Computed values

Crystal	Space group	System	Method	Remark	Result
Ba3Ru2O7	#65	-	r2SCAN	-	spin wave stiffness 84 meV Å²; exchange stiffness 0.80 pJ/m
Hf8Co2Pt	#12	-	r2SCAN	-	field gradient Vzz (Pt) -15.9 ×10²¹ V/m²; field gradient's asymmetry (Pt) 0.01
Y5Ir2Ag2	Cmce	-	r2SCAN	-	field gradient Vzz (Ir) -15.0 ×10²¹ V/m²; field gradient's asymmetry (Ir) 0.85; quadrupole coupling size (Ir) 296 MHz; highest NQR line (Ir) 165 MHz
NiTi3S6	R-3	-	r2SCAN + SOC	-	magnetic anisotropy constant 0.0094 MJ/m³; magnetic anisotropy energy 0.010 meV per magnetic atom
Ag2MnSb2S6	#12	-	r2SCAN	-	vibrational free energy (200 K) 1 meV/atom
Ta3MoFe2	#123	-	r2SCAN + SOC	-	orbital moments (spins along c, Mo) -0.012 μB; orbital moments (spins along a, Mo) -0.011 μB
potassium triniobate	#63	O vacancy, 8f site at (0, 0.3, 0.59), most favorable growth conditions for the defect	r2SCAN with HSE06 band edges	further charges may be stable	formation energy with Fermi level at valence band top (charge +1) -1.11 eV
Rb6AuBr2Cl3	C2/m	-	r2SCAN+rVV10	-	field gradient Vzz (Au) 1.60 ×10²¹ V/m²; field gradient's asymmetry (Au) 0.23; quadrupole coupling size (Au) 21.1 MHz; highest NQR line (Au) 10.6 MHz
BaCaAu2P2	#164	197Au Mössbauer resonance	r2SCAN	-	quadrupole splitting (Au) 5.65 mm/s; field gradient Vzz (Au) 53.2 ×10²¹ V/m²; field gradient's asymmetry (Au) 0.00
YCuO3	#57	-	GW (G0W0 from r2SCAN)	-	theoretical least direct gap 2.57 eV; theoretical band gap with spin-orbit coupling 2.30 eV; theoretical least direct gap with spin-orbit coupling 2.56 eV
Hf2FeZn	#123	-	r2SCAN + SOC	-	magnetic anisotropy constant 1.43 MJ/m³; magnetic anisotropy energy 0.60 meV per magnetic atom
ZnPtIrO6	#163	-	r2SCAN	-	quadrupole coupling size (Ir) 134 MHz; highest NQR line (Ir) 66.9 MHz
P-62m TaN(11-20) on Fm-3m TiN(100)	-	-	r2SCAN+rVV10	-	contact potential 2.34 eV
NaBa3IrO6	R-3c	193Ir Mössbauer spectrum	r2SCAN	-	quadrupole splitting (Ir) 3.62 mm/s; field gradient Vzz (Ir) 23.4 ×10²¹ V/m²; field gradient's asymmetry (Ir) 0.14
La2Rh3Ir2B4	#69	-	r2SCAN	-	field gradient Vzz (Ir) 18.5 ×10²¹ V/m²; field gradient's asymmetry (Ir) 0.23
Cu6TaVS8	#115	-	GW (G0W0 from r2SCAN)	-	theoretical band gap with spin-orbit coupling 2.17 eV